First-principles data

Crystal & Space group & System & Method & Remark & Result \\
\hline
CuAg₃La₂ & Pmm2, #25 & - & MACE-MPA-0 (machine-learned potential) & - & volume 24.2 Å³/atom \\
KMgAgSe2 & P2/c & - & PET-OMat-S (machine-learned potential) & - & elastic-constant Debye temperature TD 125.4 K \\
ZnNb₄Si & P4/mcc, #124 & - & PET-OMAD-S (machine-learned potential) & without LO-TO splitting & highest phonon wavenumber at q = 0 (without LO–TO splitting) 393 1/cm \\
CrW (001) & P4/nmm, #129 & 6.0 Å film & BLYP & doubtful: it includes the strain energy of another functional's geometry & surface energy σ 3.02 J m⁻² \\
Ga₂PdCaGe (100) & I4mm, #107 & 8.2 Å film & PBEsol+SOC & - & work function 3.93 eV \\
Ag₄Au & I4/m, #87 & - & WC+SOC & - & density of electronic states g(E) within roughly 0.2 eV on either side of the Fermi level 0.267 states/eV per atom \\
PbMgS₂ & C2/m, #12 & - & r²SCAN & - & ΔHf -1.11 eV per atom \\
TcLiF₆ & Fm3̄m, #225 & neutral vacancy on the Li sublattice, 32-atom cell & r²SCAN & - & density of electronic states g(E) within roughly 0.4 eV on either side of the Fermi level 1.004 states/eV per atom \\
SrNi2F6 & C2/m & - & DD-RSH-CAM & - & maximum local spin moment 1.865 μ_B; median optical transition energy 24.47 eV \\
CdMgSSe (110) & P4/mmm, #123 & 10.9 Å film & r2SCAN+SOC & doubtful: it includes the strain energy of another functional's geometry & surface energy σ 0.30 J m⁻² \\
Au₂Nb & P6/mmm, #191 & Bi incorporated on the Nb sublattice, 1 in 9 & SevenNet-0 (machine-learned potential) & - & substitution energy E_sub 1.55 eV \\
La₃CSb & Pm3̄m, #221 & - & HSE & - & polycrystalline Poisson's ratio ν (Hill average) 0.234; longitudinal acoustic velocity (polycrystalline average) 4.398 km/s; transverse elastic wave velocity in the polycrystal 2.593 km/s; elastic-constant Debye temperature TD 282.5 K \\
weberite-type CrNiNa₂F₇ & - & neutral vacancy on the F sublattice (next to 1 Cr and 1 Ni), 44-atom cell & HSE & not the ground state & calculated largest eigenvalue gap in the neighborhood of the Fermi level 2.423 eV; calculated E_LUMO − E_HOMO 2.423 eV; M_tot per cell 19 μ_B; maximum local spin moment 2.837 μ_B \\
Pd₄Nb₅As₄ & - & (110)-oriented film, about 7 Å thick, with Au for the outermost Pd & GGA-PBEsol & - & density of electronic states g(E) within roughly 0.2 eV on either side of the Fermi level 0.659 states/eV per atom \\
VCu₃STe₃ & R3m, #160 & - & r²SCAN & - & volume 24.1 Å³/atom \\
Sr4Zn3SF13 & P-62m & middle pair & r²SCAN & - & M_tot per cell 2 μ_B; maximum local spin moment 0.595 μ_B \\
K2AlH5 & P4/mmm & neutral Cu interstitial, 32-atom cell, from the pure elements & r²SCAN & - & E_f 2.26 eV \\
hexagonal Nb₅Si₃ & - & Gd incorporated on the Nb sublattice (8-fold site), 1 in 20 & r²SCAN & - & density of electronic states g(E) within roughly 0.4 eV on either side of the Fermi level 0.685 states/eV per atom; spin polarisation in the vicinity of the Fermi level -1.23 %; M_tot per cell 8.155 μ_B; maximum local spin moment 7.087 μ_B \\
Cu₂La₃ & I4/mmm, #139 & - & TASK & - & calculated VBM–CBM gap 0.00 eV \\
Ba₂SeTe (010) & Pmmn, #59 & 16.9 Å film & r²SCAN & - & ionisation energy 4.36 eV \\
InAgZr₂ & P4/mmm, #123 & Cd incorporated on the Ag sublattice, 1 in 8 & r²SCAN & - & density of electronic states g(E) within roughly 0.4 eV on either side of the Fermi level 0.765 states/eV per atom \\
WInO4 & P21/c & - & r²SCAN & - & ΔHf -2.02 eV per atom \\
GaZnMg₆ & Fmmm, #69 & - & optB88-vdW & - & density of electronic states g(E) within roughly 0.4 eV on either side of the Fermi level 0.386 states/eV per atom \\
CdBaOPo & P6₃mc, #186 & neutral vacancy on the Po sublattice, 32-atom cell, from the pure elements & GGA-PBEsol & - & E_f 1.60 eV \\